Simulation summary

Formula, Symmetry, System, Functional, Remark, Highest phonon wavenumber at q = 0 (without LO–TO splitting) [cm-1]
CaPdGa2Pb, I4mm, -, SOGGA11, doubtful: it relaxed to a cell whose proportions differ from the given one's by over 8%; without LO-TO splitting, 189
intermetallic ZrCu2Ni2Ga, "Imm2, No. 44", "(001) biaxial strain, ε = -1%", DFT-r2SCAN, without LO-TO splitting, 372
InGa2AlSb4 (indium gallium aluminum antimonide), "P-42m, No. 111", "(001) biaxial strain, ε = +2%", DFT-HSE06, without LO-TO splitting, 302
BaSrBi2O2S3, "Cm, No. 8", -, DFT-r2SCAN, without LO-TO splitting, 572
In2Al3GaAs4P2, Cm, at 1 GPa, DFT-r2SCAN, without LO-TO splitting, 391
La5YO9 (lanthanum yttrium oxide), "P31m, No. 157", -, SevenNet-0 (machine-learned potential), without LO-TO splitting, 485
Ta2TiSi2C5, P3m1, -3% biaxial strain in the (11-20) plane, PET-OMAD-S (machine-learned potential), without LO-TO splitting, 830
Cu2TiAs2 (copper titanium arsenide), "P-3m1, No. 164", same cell size and shape as Cu2HfAs2, DFT-HSE06, without LO-TO splitting, 197